{"formula": "monoclinic BiCdO2Cl", "sg": "P21/m, monoclinic", "xc": "r²SCAN+rVV10", "total magnetic moment per atom [μB/atom]": 0.00}
{"formula": "K2NiF4-type Eu2TiO4", "xc": "r²SCAN", "total magnetic moment per atom [μB/atom]": 1.99}